Simulation summary

scission of surface-bound SiCl₂SiCl₃ into surface-bound SiCl₃ and SiCl₂ on the Co/Si termination of CoSi(100)
functional: RPBE//rev-vdW-DF2
remark: not checked against measurements; an adsorbate has partly split
reaction energy with each species adsorbed separately: -0.38 eV

non-crystalline silicon oxycarbide containing 9 atom % C but no H (simulation cell Si₄₂C₁₀O₆₄), reaction Si-C + NH3 → Si-NH2 + H-C of one molecule with one Si-C bond, search over bonds of this kind, lowest result
functional: r2SCAN on r2SCAN+rVV10 geometries
remark: the same calculation in r2SCAN+rVV10 missed its lab check on reaction energies; the glass is a bond-switching model
ΔEr with respect to the isolated gas molecule and the empty glass host (exothermic if < 0): -1.82 eV

CH₃Cl* → CH₃* + Cl* on N/Ti-terminated TiN(100)
functional: RPBE//rev-vdW-DF2
remark: not checked against measurements
reaction energy with each species adsorbed separately: -1.55 eV

amorphous Al₂O₃ surface bearing 7.2 OH groups per nm², reaction MoCl5 → MoCl4* + Cl* at a full inhibitor layer of pyrrole (bound by pyrrole + OH* → C4H4N* + H2O; 2.7 per nm²), 1.11 nm² supercell
functional: HSE06-D3(BJ)//r2SCAN+rVV10
remark: not checked against measurements; one patch of a glass that a learned potential made; the slab has a lower form
reaction energy to the adsorbed products, relative to the separated reactants: -0.70 eV

dissociation of adsorbed SiHI₃ into SiI₃* and H* on Si-terminated t-MoSi₂(112) (tetragonal)
functional: RPBE//rev-vdW-DF2
remark: not checked against measurements; a pose with a barely broken bond is lower
reaction energy with each species adsorbed separately: -1.38 eV

hydrogenated amorphous SiCN with 21 atomic percent hydrogen (simulated as Si₄₆N₃₂C₂₆H₂₈), reaction Si-C + HF → Si-F + H-C of one molecule with one Si-C bond, search over bonds of this kind, lowest result
functional: r2SCAN on r2SCAN+rVV10 geometries
remark: the same calculation in r2SCAN+rVV10 missed its lab check on reaction energies; the glass is a bond-switching model; this glass's gap and easiest reactions may be those of defects
ΔEr with respect to the isolated gas molecule and the empty glass host (exothermic if < 0): -2.21 eV

Co(CH₂CHCH₂)(a) → Co(a) + CH₂CHCH₂(a) on the (0001) face of cobalt
functional: rev-vdW-DF2
remark: this method puts whole depositions too far uphill
reaction energy with each species adsorbed separately: -0.21 eV

amorphous Si3N4 with 4.3 NH2 and 4.3 NH per nm², reaction [C2H3O2]* + Hf(NO3)4 → NO3* + [C2H3O2]Hf(NO3)3 at a full inhibitor layer of acetic acid (bound by AcOH + NH2* → C2H3O2* + NH3; 4.3 per nm²), less one molecule per cell,, 1.16 nm² cell
functional: ωB97M-V//r2SCAN+rVV10
remark: not checked against measurements; its edge-sharing tetrahedra may be unusually reactive; one patch of a glass that a learned potential made; the slab has a lower form
reaction energy to the adsorbed products, relative to the separated reactants: -0.82 eV
reaction energy including product desorption, relative to the separated reactants: 0.03 eV

Ta(NH)I₄(ads) → TaI₄(ads) + NH(ads) on ε-TaN(10-11) (N termination)
functional: rev-vdW-DF2
remark: this method puts whole depositions too far uphill
reaction energy with each species adsorbed separately: -0.16 eV

elementary step CH₃C(O)CHO* + * → CH₃C(O)CO* + H* on Cu(111)
functional: r2SCAN+rVV10//rev-vdW-DF2
remark: not checked against measurements
reaction energy with each species adsorbed separately: 0.57 eV

the reaction Al(Me-amd)(CH3)* → Al(Me-amd)* + CH3* on Ru(10-15), Me-amd: N,N'-dimethylacetamidinate
functional: optB88-vdW//rev-vdW-DF2
remark: this method puts whole depositions too far uphill
reaction energy with each species adsorbed separately: -0.39 eV

the reaction Ru(tmm)(CO)* → Ru(CO)* + tmm* on Ru/Si-terminated CsCl-type RuSi(110), tmm: trimethylenemethane
functional: r2SCAN+rVV10//rev-vdW-DF2
remark: this method puts whole depositions too far uphill
reaction energy with each species adsorbed separately: 1.00 eV

elementary step Mo(NH₂)(HF)F₅* → Mo(NH₂)F₅* + HF* on the Mo/N termination of β-Mo₂N(001)
functional: optB88-vdW//rev-vdW-DF2
remark: this method puts whole depositions too far uphill
reaction energy with each species adsorbed separately: -0.13 eV

clean C54-TiSi₂(001), reaction [C4H9S]* + HfCl4 → Cl* + [C4H9S]HfCl3 at a full inhibitor layer of butanethiol (bound by BuSH → C4H9S* + H*; 5.1 per nm²), 1.57 nm² supercell
functional: rev-vdW-DF2//r2SCAN+rVV10
remark: not checked against measurements; other bonds change too; the slab has a lower form
reaction energy to the adsorbed products, relative to the separated reactants: 0.57 eV
reaction energy including product desorption, relative to the separated reactants: 1.03 eV

clean (110) surface of tungsten, reaction Mo(cht)(CO)3 → C10H7MoO3* + H* (by C-H scission; Mo(cht)(CO)3 = tricarbonyl(cycloheptatriene)molybdenum) at a full inhibitor layer of trimethoxy(propyl)silane (bound by Si(nPr)(OMe)3 → SiC5H13O2* + CH2O* + ½ H2; 2.0 per nm²), 1.48 nm² supercell
functional: rev-vdW-DF2//r2SCAN+rVV10
remark: not checked against measurements; a product has no bond to the surface, and might desorb; the inhibitors move aside, over an unknown barrier
reaction energy to the adsorbed products, relative to the separated reactants: -0.34 eV

methylated amorphous SiO₂ with 2.8 Si-CH₃/nm² and 1.4 OH/nm² (model of SiOCH), reaction [C2H3O2]* + Ru(EtCp)(dmpd) → dmpd* + [C2H3O2]Ru(EtCp) (Ru(EtCp)(dmpd) = (2,4-dimethylpentadienyl)(ethylcyclopentadienyl)ruthenium) at a full inhibitor layer of acetic acid (bound by AcOH + OH* → C2H3O2* + H2O; 0.7 per nm²), 1.45 nm² supercell
functional: r2SCAN+rVV10
remark: not checked against measurements; one patch of a glass that a learned potential made; the slab may have a lower form
reaction energy to the adsorbed products, relative to the separated reactants: 0.56 eV
reaction energy including product desorption, relative to the separated reactants: 2.09 eV

hydroxylated monoclinic ZrO2(-111), with 4.5 bridging OH per nm², reaction RuCp2 → Ru(C5H5)* + C5H5* (RuCp2 = bis(cyclopentadienyl)ruthenium), 1.33 nm² cell
functional: r2SCAN+rVV10
remark: not checked against measurements
reaction energy from the separated reactants to the adsorbed products, with the surface annealed: 0.45 eV

formation of Al(N(CH₃)₂)* and I* from Al(N(CH₃)₂)I* on the Al-terminated (110) facet of Al₃Ti
functional: optB88-vdW//rev-vdW-DF2
remark: this method puts whole depositions too far uphill
reaction energy with each species adsorbed separately: 0.81 eV

clean Si(001)-2×1, with one Sn atom just under the site, reaction PH3(g) → PH2* + H* (dissociative adsorption) at the two atoms of one dimer (bare Si and bare Si), 2.36 nm² cell
functional: RPBE//r2SCAN+rVV10
remark: not checked against measurements
energy of the product relative to the separated reactants: -1.73 eV

reaction Si2* → 2 Si* on Si-terminated TaSi2(10-12)
functional: optB88-vdW//rev-vdW-DF2
remark: not checked against measurements; the surface itself rearranges
reaction energy with each species adsorbed separately: 0.29 eV

amorphous HfO₂ surface bearing 6.7 OH groups per nm², reaction O-H* + B2H6 → O-B2H5* + H2, 1.19 nm² supercell
functional: HSE06-D3(BJ)//r2SCAN+rVV10
remark: not checked against measurements; one patch of a glass that a learned potential made; other bonds change too
reaction energy to the adsorbed products, relative to the separated reactants: -0.61 eV
reaction energy including product desorption, relative to the separated reactants: -0.51 eV
product desorption energy: 0.10 eV

elementary step HCHO* + * → CH₂* + O* on Mo(111)
functional: rev-vdW-DF2
remark: not checked against measurements
reaction energy with each species adsorbed separately: -0.97 eV

the reaction SiH2N(CH3)2* → SiHN(CH3)2* + H* on Si-terminated tetragonal WSi2(112)
functional: optB88-vdW//rev-vdW-DF2
remark: not checked against measurements; the surface itself rearranges
reaction energy with each species adsorbed separately: 0.00 eV

decomposition of adsorbed Al(N(CH₃)₂)3Cl to adsorbed Al(N(CH₃)₂)3 and adsorbed Cl on IrAl(110) terminated by both Al and Ir
functional: optB88-vdW//rev-vdW-DF2
remark: this method puts whole depositions too far uphill
reaction energy with each species adsorbed separately: -0.10 eV